[rev-vdW-DF2] elementary step Rh(acac)3* → Rh(CH3C(O)CHC(CH2)O)(acac)2* + H* on Rh(211) with 4.5 Si nm⁻² preadsorbed, 1.78 nm² cell, acac: acetylacetonate (remark: this method missed its lab check on clean surfaces' barriers): energy barrier for the surface reaction from the adsorbed initial state = 0.55 eV, TS energy vs. gas-phase reactant = -2.28 eV, coverage-induced shift of the transition-state energy from its clean-surface value, both relative to the gas phase = 0.13 eV
[HSE06 ΔSCF on r2SCAN+rVV10 geometries] surface-hydroxylated m-HfO2(-111) (2.3 OH_t and 2.3 OH_br per nm²), surface Hf atom (bonded to 6 O, and to F of the adsorbate; 1.6 Å below the adsorbate-free surface's top heavy atom) beside intact adsorbed SiMe3F, coverage = 0.76/nm2 (remark: its lab check passed, but had no case like this; its calibration, in a metal, may not carry over; at best metastable, as a reacted form is lower; less sure for a transition metal in a compound): Hf 4f7/2 BE (vs. E_vac of the adsorbate-free surface, one-point calibration to experiment) = 21.70 eV
[G0W0@ωB97X-D3(BJ)//ωB97X-D3(BJ)] gaseous VCl3(SMe), name: trichloro(methanethiolato)vanadium (remark: not checked against measurements): vertical ionization energy from occupied level 7 (counted from the HOMO, degenerate levels as one) = 12.3 eV, vertical ionization energy from occupied level 8 (counted from the HOMO, degenerate levels as one) = 12.6 eV, vertical ionization energy from occupied level 9 (counted from the HOMO, degenerate levels as one) = 12.7 eV, vertical ionization energy from occupied level 10 (counted from the HOMO, degenerate levels as one) = 13.0 eV, vertical ionization energy from occupied level 11 (counted from the HOMO, degenerate levels as one) = 13.2 eV, vertical ionization energy from occupied level 12 (counted from the HOMO, degenerate levels as one) = 13.6 eV
[harmonic transition-state theory on r2SCAN+rVV10//rev-vdW-DF2] the reaction ZrCp2Cl2* + AlI2* → ZrCp2Cl* + AlClI2* on Al-terminated D023-ZrAl3(110) (remark: the same calculation in rev-vdW-DF2 missed its lab check on barriers): log10(k_rev/s⁻¹) at 300 °C, per site at unit coverages = 9.3
[PBEsol ΔSCF on r2SCAN+rVV10 geometries] ruthenium (0001) bearing a complete H adlayer in the fcc positions, In atom (in a molecule with no bond to the surface; bonded to 3 C) of intact adsorbed InMe3, coverage = 0.99/nm2 (remark: not checked against measurements; a charge-transfer final state, so the main line may lie higher): work-function-corrected In 3d5/2 core-level shift relative to In bonded to 3 C in gaseous InMe3 (adsorbate-free surface Φ added) = -2.03 eV
[r2SCAN-D4//ωB97X-D3(BJ)] the product complex of the gas-phase ligand exchange Nb(N(CH3)2)5 + BH3 → NbH(N(CH3)2)4 + BH2N(CH3)2, singlet (remark: not checked against measurements): H_rel (298 K, separated reactants as zero) = -161.1 kJ/mol
[r2SCAN+rVV10] amorphous Si3N4 surface with 4.3 F/nm² and 4.3 NH/nm², etch step (*N)SiF3 + CF4(g) → *N(CF3) + SiF4(g) (CF4 breaking the last Si-N back bond; once the site has reacted with 2 HF), reaction site: Si, initial bonds to F: 1.57, 1.58 and 1.58 Å, to N: 1.67 Å, bond broken: 1.67 Å, cell area: 1.16 nm² (remark: a structure isn't fully relaxed; one patch of a glass that a learned potential made; one site of one small amorphous model; the surface is metastable, as it has a lower form; so low a frequency is only rough): lower limit of the transition-state imaginary vibrational frequency = 172 cm⁻¹
[rev-vdW-DF2] atomic iodine adsorbed on the Si-terminated (111) surface of NiSi2 with 5.2 preadsorbed CH2CHCH2 per nm², surface cell area 1.15 nm² (remark: the surface itself rearranges; the layer has a lower arrangement that the search missed; the search may have missed a lower arrangement of the layer): shortest interfacial I–Si bond, adsorbate I to surface Si = 2.63 angstrom
[r2SCAN] C replacing O, with added H, close to the interface of the a-SiO2/a-InGaZnO4 heterostructure, model no. 2, 1.7 Å into the a-SiO2 from interface 1 (remark: one site in one model; includes a wider rearrangement of the stack; an unsure charge correction; the passivant doesn't stay bonded at the defect; a nearby site is lower; a lower state of another sort isn't counted; not checked against measurements): binding energy versus interstitial H 5.0 Å into amorphous SiO2, positive if bound, p-type limit with EF at the a-InGaZnO4 VBM = -0.35 eV
[ωB97M-V//r2SCAN+rVV10] W(CO)6 adsorption on Si(100)-2×1 with a single F on each atom of every dimer, adsorbed without dissociation, 0.85/nm² (remark: not checked against measurements): adsorption energy (negative if bound) = -0.71 eV
[r2SCAN] ordered Hf0.5Zr0.5O2 (space group Pc, No. 7), Si–W complex (SiHf–WHf), polar orthorhombic phase, Hf and Zr in alternate (001) planes, charge +2, C1 symmetry, local vibrational mode: the 3rd highest of 3 found about its light atoms (remark: its lab check passed, but had no case like this; may lie within the host's longitudinal optical band): harmonic vibrational frequency shift on substituting ³⁰Si for the defect's ²⁸Si = -9.4 cm⁻¹
[HSE06 on r2SCAN geometries] GaAs (space group F-43m, No. 216), Bi_As at the Ga core of the perfect 60° dislocation, Burgers vector 1/2⟨110⟩, line along ⟨110⟩, glide plane (111), core structure: glide set, with a 5/7 ring and a single period, one defect per 16.0 Å of line (remark: the same calculation in r2SCAN missed its lab check in Si): defect–dislocation interaction energy, attraction counted as positive, Fermi energy 0.17 eV above the valence band edge = 0.80 eV, defect–dislocation interaction energy, attraction counted as positive, Fermi energy 1.08 eV above the valence band edge = 0.80 eV